Simulation summary

HSE06 hybrid DFT predicts that titanite-type CaGe2O5 in C2/c has a theoretical bandgap energy of 4.63 eV. r2SCAN + spin-orbit coupling gives triclinic C16H18NPS2 in P-1, No. 2 a SOC-induced valence-band spin splitting of 0.00 meV, a spin-splitting coefficient αVB of 0.00 eV Å, a spin-splitting energy ΔE (CB) of 0.00 meV and a spin-splitting strength α in the conduction band of 0.00 eV Å.